Computed values

Q: What does TASK give for a Si vacancy near the interface of nitrided SiO2 on the polar faces of 4H-SiC (3.2 Å into the 4H-SiC from interface 1, the Si face, (0001), of 4H-SiC against nitrided SiO2) (remark: one site in one model; a metastable level in HSE06; the same calculation in HSE06 missed its lab check)?
A: The -1/-2 CTL referenced to the 4H-SiC VBM is 1.65 eV.